Calculated properties

According to PBEsol, monoclinic Pb8S5Se3 [Cm, #8] has a G_VRH of 31.64 GPa, a Young's modulus E in the Hill approximation of 80.14 GPa and a ν_VRH of 0.267.

According to optB88-vdW, orthorhombic Al3CuRh4 [Pmmm, #47] has a density of states within about 0.4 eV of the Fermi energy of 0.402 states/eV per atom.

According to MACE-MPA-0 (machine-learned potential), Ta_Sb (5-fold site) in stibnite (diantimony trisulfide) (sublattice concentration 1/16) (remark: doubtful: it includes the strain energy of another functional's geometry) has a ΔE_sub of -0.97 eV.

At the MACE-MPA-0 (machine-learned potential) level, NbW2Ge2Si4 [I4mm] shows a mean atomic volume of 14.4 A^3/atom.

At the PBEsol level, a (001) film of TiCo (about 8 Å thick, with Ir for the outermost Co) shows a work function φ of 4.71 eV.

At the PBEsol level, Ge substituting for B in SrB2PtO6 [R-3] (1 in 8) shows a ΔE_sub of 3.82 eV.

According to PBEsol, tetragonal Rh5SiZn4 [P4/mmm, #123] has a density of states within about 0.2 eV of the Fermi energy of 0.424 states/eV per atom, a G_VRH of 86.44 GPa, a Young's modulus E in the Hill approximation of 227.9 GPa, an elastic stiffness c11 of 307.5 GPa, an elastic stiffness c12 of 167.6 GPa and an elastic stiffness c13 of 165.4 GPa.

At the PBEsol level, Co_Ir in rhombohedral BaGa4Ir2Rh [R-3m, #166] (sublattice concentration 1/8) shows a ΔE_sub of 0.69 eV.

At the PBEsol level, cubic CoRhSnTi [F-43m, #216] (remark: not the ground state) shows a lowest zone-center optical phonon frequency (negative if imaginary) of 158.8 cm^-1.

At the r²SCAN-L level, Au4InP10 [R3m] shows a density of states within about 0.4 eV of the Fermi energy of 0.279 states/eV per atom.

At the HSE03 level, monoclinic CoScSi2Ti (010) [C2/m, #12] (7.7-Å-thick slab) (remark: doubtful: it includes the strain energy of another functional's geometry) shows a surface energy σ of 2.40 J m-2.

According to PBEsol, tetragonal AlCu2InSe4 (100) [I-42m, #121] (14.2-Å-thick slab) has a surface energy σ of 0.71 J m-2.

According to PBEsol, La2PdAs [Cmcm] has a density of states within about 0.2 eV of the Fermi energy of 0.629 states/eV per atom.

At the optB88-vdW level, SnGeO4 [I41md] shows an E_f of -1.66 eV atom⁻¹.

At the r²SCAN level, orthorhombic MoTaW2 [Immm, #71] shows an a-axis length of 3.189 Å, a b-axis lattice constant of 4.492 Å and a cell parameter along the c axis of 9.079 Å.

According to r²SCAN, a neutral Hf-on-Ti antisite (site 1 of 4) in HfTi9Ge6 [P312] (32-atom cell, from the pure elements) has a formation enthalpy of -0.12 eV.

At the WC level, tetragonal Ba8La (100) [I4/mmm, #139] (12.6-Å-thick slab) (remark: doubtful: it includes the strain energy of another functional's geometry) shows a surface energy σ of 0.61 J m-2.

According to PET-OMAD-S (machine-learned potential), monoclinic Au4Ca3Ge2 [C2/m, #12] has a B0 of 68 GPa.

At the PET-OMAD-S (machine-learned potential) level, V_Si^{0} (site 3 of 3) in tetragonal Ca2Pt3Si4Zn [P-4m2, #115] (40-atom supercell, elemental reference states) shows a formation enthalpy of 1.78 eV.

According to r²SCAN+SOC, cubic Cu3Sn (111) [Pm-3m, #221] (6.6-Å-thick slab) has a surface energy σ of 0.81 J m-2.

According to optB88-vdW, hexagonal GeIrTi (11-20) [P-6m2, #187] (8.5-Å-thick slab) has a density of states within about 0.2 eV of the Fermi energy of 1.004 states/eV per atom.

At the PBEsol+DMFT level, Rh_Si in hexagonal diamond elemental silicon (sublattice concentration 1/36) shows a largest local d moment surviving at long times in the paramagnet of 0.052 μB and a largest instantaneous d-shell magnetic moment of 1.040 μB.

According to r²SCAN, trigonal La2Pd6Zn [P-3m1, #164] has an a-axis length of 5.766 Å, a cell parameter along the c axis of 5.912 Å, a ρ of 9.576 g/cm³, an average nearest-neighbor distance of 2.616 Å and a minimum atomic pair distance r_min of 2.516 Å.

According to r²SCAN, V_S^{0} in triclinic STe3Zn4 [P1, #1] (32-site supercell) has a theoretical largest gap near EF of 1.785 eV and a theoretical HOMO-LUMO gap of 1.785 eV.

According to LDA, tetragonal chromium(III) nitride (CrN) [I4/m, #87] has a density of states within about 0.2 eV of the Fermi energy of 0.820 states/eV per atom.

At the HSE06 level, Zr substituting for Sc (site 1 of 4) in Y3Sc4N7 [I4mm] (12.5% Zr) shows a theoretical largest gap near EF of 0.347 eV and a theoretical HOMO-LUMO gap of 0.000 eV.

At the r²SCAN level, rhombohedral Mo4NbRu2Ti (10-10) [R-3m, #166] (3.8-Å-thick slab) shows an average nearest-neighbor distance of 2.401 Å, a film thickness measured between the outermost atomic centers of 3.823 Å and a minimum atomic pair distance r_min of 2.211 Å.

According to r²SCAN, Ta_Nb in ilmenite-type lithium metaniobate [R-3, #148] (sublattice concentration 1/8) has an a-axis length of 5.210 Å, a cell parameter along the c axis of 14.22 Å, an average distance from the dopant site to its 6 nearest neighbors of 2.002 Å and a per-atom volume change ΔV/V0 of 0.000 %.

At the HISS level, Ge_Ga (12-fold site) in tetragonal Ga5IrZr [P4/mmm, #123] (sublattice concentration 1/20) shows a density of states within about 0.4 eV of the Fermi energy of 0.294 states/eV per atom.

At the rVV10 level, monoclinic Hf3S2Se8Zr2 [Cm, #8] shows a theoretical band-gap energy of 0.43 eV.

According to PET-MAD-S 1.6 (machine-learned potential), orthorhombic GeLaNRu2 (100) [Cmcm, #63] (3.9-Å-thick slab) has a surface energy σ of 1.57 J m-2.

According to HSEsol, a film, in (100) orientation, of Co2Hf2In (slab thickness of about 7 Å, indexed in the ordered cell, Co atoms nearest the surface replaced with Mn) has a magnetic moment of 0.81 μ_B/atom.